PBEsol gives fluorite-type CoSi2 (Fm-3m) a density of states N(E) averaged over approximately EF ± 0.4 eV of 0.369 states/eV per atom.